Computed values

crystal  symmetry  system  method  remark  result
gaseous Ru(PhEt)(cod)  -  name: (1,5-cyclooctadiene)(ethylbenzene)ruthenium  binary-encounter-Bethe (BEB) theory on G0W0 levels//ωB97X-D3(BJ)  not checked against measurements  peak total electron-impact ionization cross section 52.1 Å²; electron energy at the peak of the ionization cross section 70 eV
cubic indium monophosphide  F-43m  C atom occupying a P lattice site complexed with a C atom occupying a P lattice site, lowest-energy configuration for each charge state  hybrid DFT (HSE06)  the pair may not be bound  transition level above valence band (+2/-2) 0.80 eV; pressure coefficient of the transition level's height above the valence band (+2/-2) -62 meV/GPa; pressure coefficient of the transition level's depth below the conduction band (+2/-2) 150 meV/GPa
the reaction Ni(tmeda)Cl2* → Ni(CH3N(CH2)CH2CH2N(CH3)CH3)Cl2* + H* on Al/Ni-terminated NiAl(110) precovered with 11.0 H per nm²  -  1.64 nm² cell, tmeda: tetramethylethylenediamine  rev-vdW-DF2  this method missed its lab check on clean surfaces' barriers  activation barrier from the adsorbed reactant 1.64 eV; energy of the transition state less that on the clean surface, both relative to the gas 0.11 eV
InMe3 adsorbed on GaAs(100)-(2×2), ending in As-S pairs  -  coverage 0.78 per nm², reacted: split into InC2H6 (on As and S) and CH3 (on As), 1 In-C bond opened  rev-vdW-DF2//r²SCAN+rVV10  not checked against measurements; other products may be lower  reactive adsorption energy from the gas (negative if exothermic) -1.68 eV